{"compound": "InGaZnO4 (amorphous)", "system": "O atom (bonded to 1 In, 1 Ga and 2 Zn; 2.64 Å from the defect) at an O vacancy holding two H (charge 0; as two H on metals; the missing O was bonded to 1 Ga and 3 Zn; nearest metals Zn at 1.7 Å, Zn at 1.9 Å, Zn at 2.5 Å, Ga at 3.1 Å and In at 3.4 Å)", "method": "r²SCAN", "remark": "not checked against measurements; a learned potential made the glass; with the core hole its sign may differ", "initial-state ΔBE(O 1s) vs. the O mean in the defect-free film [eV]": 0.73, "ΔEB(O 1s, initial state) with respect to the same site in the defect-free cell [eV]": 0.02}